DFT-r2SCAN run on Ir3Sn2Bi [P-62m], (10-11) surface finished: surface energy σ = 1.24 J/m^2
HSEsol run on CsZn2AlTe4 [Ama2, no. 40] finished: calculated band gap = 2.29 eV
Boltzmann equation in PET-MAD, on a structure that the potential relaxed and DFT didn't run on Y5Ni4AuSnSb4 [I-4, no. 82], temperature: 300 finished: wave-like tunneling fraction of κL at 300 K from the Boltzmann transport equation with a machine learning potential = 7.00 %, τ_4ph⁻¹/τ_tot⁻¹ for heat-carrying phonons at T = 300 K (machine-learned potential, Boltzmann equation) = 4.0 %, phonon MFP at 50% of cumulative κL at 300 K from the Boltzmann transport equation with an MLIP = 33.7 nm, lattice thermal conductivity along the a axis at 300 K from the Boltzmann transport equation with a machine learning interatomic potential = 2.69 W/m-K, lattice thermal conductivity along the b axis at 300 K from the Boltzmann transport equation with a machine-learning potential = 2.69 W/m-K, c-axis phonon thermal conductivity κph at T = 300 K (Boltzmann transport equation, MLFF) = 3.05 W/m-K
r2SCAN with the gap of G₀W₀@r2SCAN, with independent particles run on pyrite-type MgSe2 [Pa-3], gap: G0W0, wavelength: 193, period: 100, width: 30, height: 150 finished: refractive index n of the film at 193 nm = 2.74, film extinction coefficient at 193 nm = 1.26
DFT-r2SCAN run on GeNbSe [P4/nmm, no. 129] finished: B0 = 49 GPa
r2SCAN+U run on SrCu3Ge4O12 [Im-3, no. 204] finished: calculated density = 6.60 g/cm³, decomposition energy (negative if stable) = 45 meV/atom
DFT-r2SCAN run on Ca2LaAgCu2O6 [P4/mmm, no. 123] finished: E_form = -1.99 eV/atom
DFT-HSE06 run on SrBiFeTiO6 [Pc, no. 7] finished: calculated Eg (direct) = 3.67 eV